| formula | symmetry | case | functional | remark | p-projected spin magnetization within the atom's PAW sphere [electrons] |
|---|---|---|---|---|---|
| monoclinic HfO2 | P21/c | Sn on Hf's site next to interstitial O, charge -1, spin 1/2, about C1 symmetry, nucleus: O with 1 O at 2.04 Å and 3 Hf at 2.08 to 2.20 Å, 2.04 Å from the atom with the most spin | HSE06 | this charge is never the stable one | 0.329 |